Computed values

SiO₂(101) (α-cristobalite, 4.9 single silanols/nm²), band of the symmetric Si-C stretch of CH3 bonded to Si (mixed with the symmetric Si-O stretch of O bonded to two Si; one mode per cell) at the reacting site before the step O-SiMe3* + SiCl4 → O-SiCl3* + SiMe3Cl (earlier: SiMe3(NMe2) binds at O-H and loses NMe2 as HNMe2), 1.6 nm² cell by PBEsol (remark: not checked against measurements; less sure, as it couples to atoms that were held) -> IR intensity per cell with the field normal to the surface 5.0 km/mol
β-Si₃N₄(0001) with surface densities of 6.0 nm⁻² for NH₂ and 6.0 nm⁻² for NH, band of the Si-N stretch of NH2 bonded to Si (one mode per cell) at the reacting site after the step N-H* + N-HfCl3* → (N)2HfCl2* + HCl (earlier: HfCl4 binds at N-H and loses Cl as HCl), 1.5 nm² cell by rev-vdW-DF2 (remark: not checked against measurements; the product may have lower forms) -> IR intensity per cell with the field normal to the surface 79 km/mol
hydroxyl-terminated α-Al₂O₃(0001) (15.3 μ-OH/nm²), band of the antisymmetric C-H stretch of CH3 bonded to Al (10 modes per cell) at the reacting site after the step O-SiMe3* + Al2Me6 → O-Al2Me5* + SiMe4 (earlier: SiMe3(NMe2) binds at O-H and loses NMe2 as HNMe2), 1.4 nm² cell by r2SCAN+rVV10 (remark: not checked against measurements; the product may have lower forms) -> IR intensity per cell with the field normal to the surface 32 km/mol
Si(100)-(2×1):H with one H bonded to each Si of every dimer, band of the bend of SiH bonded to three Si (4 modes per cell) at the reacting site before the step Si-H* + HfI4 → Si-HfI3* + HI, 1.2 nm² cell by r2SCAN+rVV10 (remark: not checked against measurements) -> IR intensity per cell with the field normal to the surface 0.5 km/mol
hydroxylated m-HfO₂(1̄11) with 2.3 terminal and 2.3 bridging OH groups per nm², band of the umbrella of CH3 bonded to C (2 modes per cell) at the reacting site after the step O-H* + AlEt3 → O-AlEt2* + C2H6, 1.3 nm² cell by PBEsol (remark: not checked against measurements; the product may have lower forms; rough, from few k-points) -> IIR per cell (in-plane, x + y) 2.0 km/mol
amorphous InGaZnO₄ with a surface OH density of 6.9 nm⁻², band of the twist of SiH2 bonded to two O (mixed with the bend of OH bonded to two Zn; one mode per cell) at the reacting site after the step O-H* + O-SiH3* → (O)2SiH2* + H2 (earlier: SiH3(NiPr2) binds at O-H and loses NiPr2 as HNiPr2), 1.2 nm² cell by PBEsol (remark: not checked against measurements; one small patch, and a learned potential made the glass; the product may have lower forms) -> IR intensity per cell with the field normal to the surface 0.2 km/mol
H₂S-covered zinc-blende ZnS(110) (one molecule per topmost Zn, degree of dissociation into SH and H equal to 1/3), band of the rock of SH2 bonded to Zn (mixed with the wag of SH2 bonded to Zn; 3 modes per cell) at the reacting site before the step S-H* + MoO2Cl2 → S-MoO2Cl* + HCl, 1.2 nm² cell by PBEsol (remark: not checked against measurements; rough, from few k-points) -> IIR per cell (in-plane, x + y) 35 km/mol
bare Ru(0001), band of the skeletal bend at CH bonded to two C and Ru (mixed with the Ru-C stretch of CH bonded to two C and Ru; the lower in wavenumber of 2 such; 2 modes per cell) at the reacting site before the step C5H5* + H* → CpH (earlier: CpH dissociates at a bond to H), 1.0 nm² cell by rev-vdW-DF2 (remark: not checked against measurements) -> IR intensity per cell with the field normal to the surface 0.1 km/mol
Ge(100)-(2×1):H with one H bonded to each Ge of every dimer, band of the C-C stretch of CH3 bonded to C (mixed with the rock of CH3 bonded to C; the higher in wavenumber of 2 such; one mode per cell) at the reacting site after the step Ge-H* + Hf(NEtMe)4 → Ge-Hf(NEtMe)3* + HNEtMe, 1.3 nm² cell by r2SCAN+rVV10 (remark: not checked against measurements; the product may have lower forms) -> IR intensity per cell with the field normal to the surface 3.1 km/mol
clean Al(111) surface, band of the rock of CH3 bonded to Si (the highest in wavenumber of 3 such; 3 modes per cell) at the reacting site before the step SiMe3* → SiMe2* + Me* (earlier: SiMe3(NMe2) dissociates at its bond to NMe2), 1.1 nm² cell by PBEsol (remark: not checked against measurements) -> IR intensity per cell with the field normal to the surface 81 km/mol